| crystal | space group | method | remark | E_form [eV per atom] |
|---|---|---|---|---|
| Hf3NbC2N2 | P4/mmm | LDA | - | -1.52 |
| tetragonal intermetallic NbPt2Al | P4/mmm, No. 123 | AM05 | - | -0.83 |
| cubic hafnium(IV) nitride | I-43d, No. 220 | LDA | doubtful: it includes the strain energy of another functional's geometry | -1.96 |
| monoclinic ordered SrGe2Sb1.5As0.5 | Cm, No. 8 | PBEsol | - | -0.33 |
| orthorhombic ordered Cd0.4Hg0.4Zn0.2Se | Imm2, No. 44 | LDA | - | -0.38 |
| tetragonal strontium nickel germanide (SrNiGe) | P4/nmm, No. 129 | r2SCAN | - | -0.48 |
| monoclinic Mg2ZrS2O2 | Cm, No. 8 | WC | doubtful: it includes the strain energy of another functional's geometry | -2.15 |
| monoclinic ordered SiS0.5Se1.5 | C2, No. 5 | PBEsol | - | -0.47 |
| cubic Ti4C3N | Pm-3m, No. 221 | rev-vdW-DF2 | - | -1.27 |
| SrLuAgSe3 | Cmcm | HSE06 | - | -1.65 |
| PbSiC | P-3m1 | PET-OMat-S (machine-learned potential) | - | 0.75 |
| tetragonal barium lanthanum niobium oxide (Ba2LaNbO6) | I4/m, No. 87 | MACE-MPA-0+D3(BJ) (machine-learned potential) | - | -3.20 |
| Nb5Ga | P2/m | optB88-vdW | - | -0.12 |
| CdHg4Zn3Se8 | R3m | r2SCAN | - | -0.51 |
| cubic intermetallic YNi4Cu | F-43m, No. 216 | r2SCAN | - | -0.23 |
| triclinic ordered ScAl0.25In0.75O3 | P-1, No. 2 | HSE06 | - | -2.75 |